- hydroxylated monoclinic HfO2(-111), with 2.3 terminal OH and 2.3 bridging OH per nm², C atom (bonded to O and Co; one of 6 alike) of intact adsorbed dicobalt hexacarbonyl tert-butylacetylene, coverage 0.76 per nm²: r²SCAN+rVV10 d(C–O) 1.14 Å, d(C–Co) 1.75 Å, z coordinate relative to the highest non-hydrogen atom of the slab without adsorbate 4.0 Å